GGA-PBEsol predicts that the (10-10) surface of TaMoN2 (P-3m1) (9.9 Å film) has a vacuum work function of 4.34 eV.
GGA-PBEsol predicts that the point defect Zn_Ge in rhombohedral Co3PdGeSi3 (R3, #146) (sublattice concentration 1/4) has a density of states within about 0.4 eV of the Fermi energy of 0.328 states/eV per atom.